Calculated properties

TiBiH (P4/nmm)
functional: r²SCAN+rVV10
NN Ti–H separation: 1.90 Å
NN Bi–H separation: 3.04 Å

C8H6ClN3O (P-1)
functional: r²SCAN+rVV10
energy spacing of the two uppermost valence bands: 0.16 eV